amorphous In-Ga-Zn-O (In:Ga:Zn = 2:1:3), O atom (bonded to 1 In, 2 Ga and 1 Zn; 3.05 Å from the defect) at an O vacancy (charge 0; the missing O was bonded to 3 In; nearest metals In at 1.9 Å, In at 2.0 Å, In at 2.6 Å, Ga at 2.7 Å and Ga at 3.2 Å) by LAK on r²SCAN geometries (remark: such values missed their lab check; a learned potential made the glass) => ¹⁷O QCC (C_Q) -1.97 MHz